Calculated properties

| Crystal | Space group | System | Method | Result |
|---|---|---|---|---|
| Al2Ga2SbAs3 | Pmm2, orthorhombic | - | hybrid DFT (HSE06) | longest center-to-vertex distance in the Sb coordination polyhedron 2.616 Å |
| CaTlSbBr2Cl4 | C2, monoclinic | under uniaxial strain of +1.5% in the [001] direction | DFT (r2SCAN) | longest center-to-vertex distance in the Sb coordination polyhedron 2.823 Å; mean transverse strain ε_trans -0.368 % |
| In3Ga3Sb2P4 | Cm, monoclinic | (001) biaxial strain, ε = -1.6% | DFT (r2SCAN) | longest center-to-vertex distance in the Sb coordination polyhedron 2.811 Å; relative change in the (001) interplanar spacing 1.235 % |
| Al5AsSb4 | Imm2, orthorhombic | - | DFT (r2SCAN) | longest center-to-vertex distance in the Sb coordination polyhedron 2.680 Å |
| Al3PAsSb | C222, orthorhombic | under uniaxial strain of -1% in the [010] direction | DFT (r2SCAN) | longest center-to-vertex distance in the Sb coordination polyhedron 2.619 Å; mean transverse strain ε_trans 0.328 % |
| Ca2MgAsSb | Cmc2_1, orthorhombic | 6 GPa | DFT (r2SCAN) | longest center-to-vertex distance in the Sb coordination polyhedron 3.150 Å; relative volume variation -11.00 % |
| BiSbTe5 | Cm, monoclinic | under uniaxial strain of -2% in the [010] direction | r2SCAN+D3(BJ) | longest center-to-vertex distance in the Sb coordination polyhedron 3.474 Å; mean transverse strain ε_trans 0.801 % |
| Sb4Se3 | Pnma | at 2 GPa | r2SCAN+D3(BJ) | longest center-to-vertex distance in the Sb coordination polyhedron 2.878 Å; relative volume variation -11.43 % |
| SbTe5 | P2/m, monoclinic | (001) biaxial strain, ε = +3% | DFT (r2SCAN) | longest center-to-vertex distance in the Sb coordination polyhedron 3.162 Å; relative change in the (001) interplanar spacing -4.042 % |
| orthorhombic Sb2Se3 | Pnma | -2% uniaxial strain along [001] | HSE06+D3 | longest center-to-vertex distance in the Sb coordination polyhedron 2.981 Å; mean transverse strain ε_trans 0.698 % |
| B4P3Sb | Amm2 | +1.5% uniaxial strain along [001] | DFT (r2SCAN) | longest center-to-vertex distance in the Sb coordination polyhedron 2.196 Å; mean transverse strain ε_trans -0.264 % |
| Al4As3Sb | Pmm2, orthorhombic | - | DFT (r2SCAN) | longest center-to-vertex distance in the Sb coordination polyhedron 2.640 Å |
| Al3PSb2 | Imm2, orthorhombic | (001) biaxial strain, ε = +1.5% | DFT (r2SCAN) | longest center-to-vertex distance in the Sb coordination polyhedron 2.693 Å; relative change in the (001) interplanar spacing -1.464 % |
| In2TlAl2Sb5 | Imm2 | at 1.5 GPa | DFT (r2SCAN) | longest center-to-vertex distance in the Sb coordination polyhedron 2.848 Å; relative volume variation -2.981 % |
| In4AlP3Sb2 | Imm2, orthorhombic | 6 GPa | hybrid DFT (HSE06) | longest center-to-vertex distance in the Sb coordination polyhedron 2.702 Å; relative volume variation -7.914 % |
| In2AlPSb2 | Cm, monoclinic | 4 GPa | hybrid DFT (HSE06) | longest center-to-vertex distance in the Sb coordination polyhedron 2.771 Å; relative volume variation -6.072 % |
| BaSr3SbBr5 | Imm2 | -1.6% biaxial strain in the (010) plane | DFT (r2SCAN) | longest center-to-vertex distance in the Sb coordination polyhedron 3.393 Å; relative change in the (010) interplanar spacing 1.089 % |
| InAlPSb | Pmm2 | - | DFT (r2SCAN) | longest center-to-vertex distance in the Sb coordination polyhedron 2.769 Å |
| SbNO | Cc, monoclinic | (001) biaxial strain, ε = +1% | DFT (r2SCAN) | longest center-to-vertex distance in the Sb coordination polyhedron 1.941 Å; relative change in the (001) interplanar spacing -1.062 % |
| In5SnSb3Te | P1 | - | DFT (r2SCAN) | longest center-to-vertex distance in the Sb coordination polyhedron 2.853 Å |
| Bi3SbS4Br4 | P1 | +1.2% biaxial strain in the (100) plane | r2SCAN+D3(BJ) | longest center-to-vertex distance in the Sb coordination polyhedron 2.551 Å; relative change in the (100) interplanar spacing -1.126 % |
| CdIn2GeSbAs3 | Cm | -0.75% uniaxial strain along [010] | DFT (r2SCAN) | longest center-to-vertex distance in the Sb coordination polyhedron 2.805 Å; mean transverse strain ε_trans 0.211 % |
| InSb2Te | P-1, triclinic | (010) biaxial strain, ε = -0.5% | DFT-PBEsol | longest center-to-vertex distance in the Sb coordination polyhedron 3.296 Å; relative change in the (010) interplanar spacing 0.184 % |
| Sr2CdSb2 | Cmc2_1, orthorhombic | under uniaxial strain of +1% in the [001] direction | hybrid DFT (HSE06) | longest center-to-vertex distance in the Sb coordination polyhedron 3.442 Å; mean transverse strain ε_trans -0.233 % |
| In6P4SbAs | Cm, monoclinic | (010) biaxial strain, ε = -3% | DFT (r2SCAN) | longest center-to-vertex distance in the Sb coordination polyhedron 2.731 Å; relative change in the (010) interplanar spacing 2.300 % |
| Al4N2PSb | Pm, monoclinic | under uniaxial strain of +1.5% in the [001] direction | DFT-PBEsol | longest center-to-vertex distance in the Sb coordination polyhedron 2.643 Å; mean transverse strain ε_trans -0.440 % |
| Sr2MgSb2 | Cmc2_1, orthorhombic | under uniaxial strain of -1.6% in the [001] direction | hybrid DFT (HSE06) | longest center-to-vertex distance in the Sb coordination polyhedron 3.467 Å; mean transverse strain ε_trans 0.404 % |
| Ga2Al2P3Sb | C2, monoclinic | 6 GPa | hybrid DFT (HSE06) | longest center-to-vertex distance in the Sb coordination polyhedron 2.554 Å; relative volume variation -6.428 % |
| In4Sb3P | Cm, monoclinic | under uniaxial strain of +1% in the [001] direction | DFT (r2SCAN) | longest center-to-vertex distance in the Sb coordination polyhedron 2.872 Å; mean transverse strain ε_trans -0.270 % |
| InAl2P2Sb | Cm, monoclinic | under uniaxial strain of -1.2% in the [100] direction | DFT (r2SCAN) | longest center-to-vertex distance in the Sb coordination polyhedron 2.790 Å; mean transverse strain ε_trans 0.265 % |
| Ca2BiSb2 | Immm | -1.2% biaxial strain in the (100) plane | DFT (r2SCAN) | longest center-to-vertex distance in the Sb coordination polyhedron 3.392 Å; relative change in the (100) interplanar spacing 1.059 % |
| K2ScSbTe3S | Pm, monoclinic | under uniaxial strain of -1.2% in the [001] direction | DFT (r2SCAN) | longest center-to-vertex distance in the Sb coordination polyhedron 3.202 Å; mean transverse strain ε_trans 0.301 % |